Calculated properties

At the r²SCAN+rVV10 level, the reaction Zn (adatom) + Al (top layer) → Zn (top layer) + Al (adatom) (incorporation of an adatom) on bare AlAs (110) surface (1.36 nm² supercell) shows a mean length of the Zn atom's bonds to the host (as an adatom) of 2.56 Å and a mean length of the Zn atom's bonds to the host (in the top layer) of 2.47 Å.